Simulation summary

amorphous HfO2 with 6.7 OH per nm², (cyclopentadienyl)trimethoxohafnium adsorbed on a full inhibitor layer of butanethiol (bound by BuSH + OH* → C4H9S* + H2O; 3.3 per nm²), 1.19 nm² cell, gas at 10 Pa by transition-state theory on HSE06-D3(BJ)//r2SCAN+rVV10 (remark: not checked against measurements; one patch of a glass that a learned potential made; with estimated vibrations) => log10 θ_eq of the intact molecule at 250 °C, neglecting reactions -7.9
methylated amorphous SiO2 (a model of SiOCH), with 2.8 Si-CH3 and 1.4 OH per nm², carrying the product of O-H* + Mo(PhEt)2 → O-Mo(PhEt)(PhEt·H)*, H2 adsorbed, simulation cell cross-section 1.45 nm² by transition-state theory on optB88-vdW//r2SCAN+rVV10 (remark: not checked against measurements; one patch of a glass that a learned potential made; the precursor's own reaction is doubtful; the slab may have a lower form) => log10 of the rate constant for non-dissociative desorption in s⁻¹ at 150 °C 12.8, log10 of the rate constant for non-dissociative desorption in s⁻¹ at 250 °C 12.8, log10 of the rate constant for non-dissociative desorption in s⁻¹ at 350 °C 12.8, log10 of the rate constant for non-dissociative desorption in s⁻¹ at 450 °C 12.8
clean Ru(0001), reaction CoCp2 → C10H9Co* + H* (by C-H scission; CoCp2 = bis(cyclopentadienyl)cobalt) at a full inhibitor layer of acetic acid (bound by AcOH → C2H3O2* + ½ H2; 7.6 per nm²), less one molecule per cell,, cell footprint 1.57 nm², gas pressure set to 10 Pa by transition-state theory on optB88-vdW//r2SCAN+rVV10 (remark: not checked against measurements; with estimated vibrations) => activation energy for reaction out of the adsorbed state from the Arrhenius equation at 250 °C 2.06 eV, log k (base 10, k in s⁻¹) for the surface reaction from the adsorbed state at 250 °C -8.1, decadic logarithm of the reverse reaction rate constant, k in s⁻¹, at 250 °C 13.0, log10 of the reactive uptake coefficient at 250 °C -20.6
amorphous Si₃N₄ film surface with NH₂ and NH site densities of 4.3 and 4.3 nm⁻², respectively, reaction N-H* + Mn(EtCp)2 → N-Mn(EtCp)* + EtCpH (Mn(EtCp)2 = bis(ethylcyclopentadienyl)manganese), simulation cell cross-section 1.16 nm² by rev-vdW-DF2//r2SCAN+rVV10 (remark: not checked against measurements; its edge-sharing tetrahedra may be unusually reactive; one patch of a glass that a learned potential made; the slab has a lower form) => gaseous product desorption energy 0.73 eV
amorphous MoO₃, OH coverage 4.1 nm⁻² (native MoOx model), MoO2Cl2 adsorbed on a full inhibitor layer of pyridine (bound by pyridine → C5H4N* + H*; 2.0 per nm²), simulation cell cross-section 1.46 nm² by HSE06-D3(BJ)//r2SCAN+rVV10 (remark: not checked against measurements; a structure isn't fully relaxed; its electronic state is in doubt; one patch of a glass that a learned potential made) => E_ads of the molecule (negative = bound) -1.50 eV
TiN(100) (clean surface), reaction Mo(cht)(CO)3 → Mo(cht)(CO)2* + CO* (and then CO leaves to the gas; Mo(cht)(CO)3 = tricarbonyl(cycloheptatriene)molybdenum) at a full inhibitor layer of acetylacetone (enol) (bound by Hacac → C5H7O2* + ½ H2; 3.4 per nm²), less one molecule per cell,, simulation cell cross-section 1.78 nm² by r2SCAN+rVV10 (remark: a spectator ligand has slipped on or left its metal) => TS bond length of the reacting Mo–C pair 2.65 Å, TS bond length of the reacting Mo–Ti pair 3.13 Å, TS bond length of the reacting C–Ti pair 2.35 Å
w-CoO(0001) with a bridging OH density of 5.7 × 10¹⁴ cm⁻² (Co native oxide model), reaction [C4H9O3P]* + MoO2Cl2 → Cl* + [C4H9O3P]MoO2Cl* at a full inhibitor layer of butylphosphonic acid (bound by BuPO3H2 → PC4H10O3* + H*; 2.8 per nm²), less one molecule per cell,, cell footprint 1.40 nm², gas pressure set to 10 Pa by transition-state theory on optB88-vdW//r2SCAN+rVV10 (remark: not checked against measurements; other bonds change too; the product can fall back, so it assumes a further step that takes 1 s; this method nearly closes the oxide's gap; with estimated vibrations) => log10 of the net rate per site in s⁻¹ at 250 °C, ignoring competing reactions -3.8, log10 of the net rate per site in s⁻¹ at 400 °C, ignoring competing reactions -2.8, log10 of the net rate per site in s⁻¹ at 550 °C, ignoring competing reactions -3.3
bare W(110), MoF6 adsorbed on a full inhibitor layer of aniline (bound by aniline → C6H6N* + ½ H2; 2.7 per nm²), less one molecule per cell,, 1.48 nm² cell by r2SCAN+rVV10 => shortest fluorine–tungsten distance, from the molecule to the surface 2.03 Å, height of the precursor Mo atom above the topmost heavy atom of the undisturbed layer 0.3 Å, net molecular charge in the adsorbed state (Bader partitioning) -2.03 e
hydroxylated monoclinic ZrO2(-111), with 4.5 bridging OH per nm², reaction O-H* + MoO2Cl2 → O-MoO2Cl* + HCl at a full inhibitor layer of butanethiol (bound by BuSH + OH* → C4H9S* + H2O; 3.0 per nm²), 1.33 nm² cell, gas at 10 Pa by transition-state theory on optB88-vdW//r2SCAN+rVV10 (remark: not checked against measurements; from a constrained structure, not a true saddle; the products lie above the transition state; with estimated vibrations) => activation energy for reaction out of the adsorbed state from the Arrhenius equation at 400 °C 1.19 eV, log k (base 10, k in s⁻¹) for the surface reaction from the adsorbed state at 400 °C 4.3, log10 of the reactive uptake coefficient at 400 °C -0.2
bare Pt(111), reaction MoO2Cl2 → MoO2Cl* + Cl* at a full inhibitor layer of butylphosphonic acid (bound by BuPO3H2 → PC4H10O3* + ½ H2; 4.8 per nm²), 1.67 nm² cell, gas at 10 Pa by transition-state theory on rev-vdW-DF2//r2SCAN+rVV10 (remark: not checked against measurements; from a constrained structure, not a true saddle; the product can fall back, so it assumes a further step that takes 1 s; the top may be a constrained point on the way into the layer; with estimated vibrations) => log10 of the net rate per site in s⁻¹ at 250 °C, ignoring competing reactions -16.6, log10 of the net rate per site in s⁻¹ at 400 °C, ignoring competing reactions -15.8, log10 of the net rate per site in s⁻¹ at 550 °C, ignoring competing reactions -15.2
F-terminated amorphous Al₂O₃ (7.2 F nm⁻²), tetrakis(ethylmethylamido)hafnium adsorbed, simulation cell cross-section 2.22 nm² by transition-state theory on rev-vdW-DF2//r2SCAN+rVV10 (remark: not checked against measurements; includes a rearrangement of the surface; one patch of a glass that a learned potential made; the slab has a lower form) => Arrhenius desorption activation energy of the intact molecule at 250 °C 2.42 eV, log10 of the rate constant for non-dissociative desorption in s⁻¹ at 150 °C -4.6, log10 of the rate constant for non-dissociative desorption in s⁻¹ at 250 °C 1.0, log10 of the rate constant for non-dissociative desorption in s⁻¹ at 350 °C 4.7, log10 of the rate constant for non-dissociative desorption in s⁻¹ at 450 °C 7.4
clean Cu(111), TiI4 adsorbed on a full inhibitor layer of aniline (bound by aniline → C6H6N* + ½ H2; 5.4 per nm²), less one molecule per cell,, cell footprint 1.48 nm², gas pressure set to 10 Pa by transition-state theory on r2SCAN+rVV10 (remark: not checked against measurements; with estimated vibrations) => log10 θ_eq of the intact molecule at 400 °C, neglecting reactions -11.0
dimerized Si(100)-(2×1) surface saturated with one H atom per dimer atom, reaction Si-H* + MoO2(acac)2 → Si-MoO2(acac)* + Hacac (MoO2(acac)2 = bis(acetylacetonato)dioxomolybdenum), simulation cell cross-section 2.36 nm² by optB88-vdW//r2SCAN+rVV10 (remark: r2SCAN+rVV10 missed its lab check on barriers) => activation energy E_a referenced to the adsorbed state 2.13 eV, transition-state energy referenced to the reactants at infinite separation 1.12 eV
W native oxide, modeled as a-WO₃ with 4.1 OH/nm², reaction O-H* + Mo(PhEt)2 → O-Mo(PhEt)(PhEt·H)* (Mo(PhEt)2 = bis(ethylbenzene)molybdenum), simulation cell cross-section 1.46 nm² by r2SCAN+rVV10 (remark: this method missed its lab check on barriers; a lower path may exist; a spin crossing wasn't calculated; one patch of a glass that a learned potential made; the path was followed in a higher electronic state) => transition-state energy referenced to the reactants at infinite separation -0.63 eV
clean Ir(111), reaction MoO2Cl2 → MoO2Cl* + Cl* at a full inhibitor layer of butanethiol (bound by BuSH → C4H9S* + ½ H2; 5.7 per nm²), less one molecule per cell,, cell footprint 1.59 nm², gas pressure set to 10 Pa by transition-state theory on r2SCAN+rVV10 (remark: not checked against measurements; from a constrained structure, not a true saddle; the adsorbed precursor is ionized, so this holds only at about one per cell; the product can fall back, so it assumes a further step that takes 1 s; the top may be a constrained point on the way into the layer; with estimated vibrations) => log10 of the net rate per site in s⁻¹ at 250 °C, ignoring competing reactions 2.6, log10 of the net rate per site in s⁻¹ at 400 °C, ignoring competing reactions 0.7, log10 of the net rate per site in s⁻¹ at 550 °C, ignoring competing reactions -1.8
clean Co(0001), reaction [C4H10O3P]* + HfCl4 → Cl* + [C4H10O3P]HfCl3* at a full inhibitor layer of butylphosphonic acid (bound by BuPO3H2 → PC4H10O3* + ½ H2; 5.4 per nm²), less one molecule per cell,, cell footprint 1.47 nm², gas pressure set to 10 Pa by transition-state theory on rev-vdW-DF2//r2SCAN+rVV10 (remark: not checked against measurements; from a constrained structure, not a true saddle; the top may be a constrained point on the way into the layer; with estimated vibrations) => activation energy for reaction out of the adsorbed state from the Arrhenius equation at 250 °C 0.86 eV, log k (base 10, k in s⁻¹) for the surface reaction from the adsorbed state at 250 °C 3.8, decadic logarithm of the reverse reaction rate constant, k in s⁻¹, at 250 °C -0.4, lg(r_f / s⁻¹) per site, reverse reaction excluded, T = 250 °C -5.0
bare NiAl(110), reaction MoCl5 → MoCl4* + Cl* at a full inhibitor layer of butanethiol (bound by BuSH → C4H9S* + ½ H2; 6.5 per nm²), less one molecule per cell,, 0.92 nm² cell, gas at 10 Pa by transition-state theory on rev-vdW-DF2//r2SCAN+rVV10 (remark: not checked against measurements; each molecule is taken to wait as the bound ion; from a constrained structure, not a true saddle; the adsorbed precursor is ionized, so this holds only at about one per cell; the inhibitors move aside, over an unknown barrier; the product can fall back, so it assumes a further step that takes 1 s; the reference layer relaxed to a lower form; the top may be a constrained point on the way into the layer; with estimated vibrations) => log10 of the net rate per site in s⁻¹ at 250 °C, ignoring competing reactions -11.1, log10 of the net rate per site in s⁻¹ at 400 °C, ignoring competing reactions -11.3, log10 of the net rate per site in s⁻¹ at 550 °C, ignoring competing reactions -11.7
hydroxylated (0001) surface of wurtzite ZnO with 5.6 bridging OH groups per nm², reaction O-H* + Hf(NMe2)4 → O-Hf(NMe2)3* + HNMe2 (Hf(NMe2)4 = tetrakis(dimethylamido)hafnium) at a full inhibitor layer of (dimethylamino)trimethylsilane (bound by SiMe3(NMe2) + H* → SiC3H9* + C2H7N; 2.8 per nm²), less one molecule per cell,, cell footprint 1.44 nm², gas pressure set to 10 Pa by transition-state theory on r2SCAN+rVV10 (remark: not checked against measurements; other bonds change too; the polar slab has an unscreened field; with estimated vibrations) => log10 of the net rate per site in s⁻¹ at 150 °C, ignoring competing reactions 4.1, log10 of the net rate per site in s⁻¹ at 250 °C, ignoring competing reactions 4.0, log10 of the net rate per site in s⁻¹ at 350 °C, ignoring competing reactions 2.7
clean Mo(110), reaction MoO2Cl2 → MoO2Cl* + Cl* at a full inhibitor layer of hexanethiol (bound by HexSH → C6H13S* + ½ H2; 5.9 per nm²), less one molecule per cell,, cell footprint 1.54 nm², gas pressure set to 10 Pa by transition-state theory on optB88-vdW//r2SCAN+rVV10 (remark: not checked against measurements; from a constrained structure, not a true saddle; the adsorbed precursor is ionized, so this holds only at about one per cell; the inhibitors move aside, over an unknown barrier; the rate leaves out the wait in a deeper state, so may be far too fast; the reference layer relaxed to a lower form; the top may be a constrained point on the way into the layer; with estimated vibrations) => log10 of the net rate per site in s⁻¹ at 250 °C, ignoring competing reactions 0.5, log10 of the net rate per site in s⁻¹ at 400 °C, ignoring competing reactions 0.3, log10 of the net rate per site in s⁻¹ at 550 °C, ignoring competing reactions 0.2
O-covered Ru(0001) (θ = ¼ ML, hcp hollow, 2×2) versus amorphous HfO₂ (6.7 OH per nm²), initial uptake of tetrakis(tert-butoxo)hafnium with no inhibitor, precursor pressure of 10 Pa by transition-state theory on r2SCAN+rVV10 (no better than guessing on published processes) (remark: this method missed its lab check on sticking probabilities; first steps on ideal surfaces, not a film's selectivity; one patch of a glass that a learned potential made; this approach missed its lab check on selectivity; uptake on O-covered Ru may be too high) => log10 of the O/Ru-to-HfO₂ uptake rate ratio at 150 °C 0.0, log10 of the O/Ru-to-HfO₂ uptake rate ratio at 250 °C 0.0, log10 of the O/Ru-to-HfO₂ uptake rate ratio at 350 °C 0.0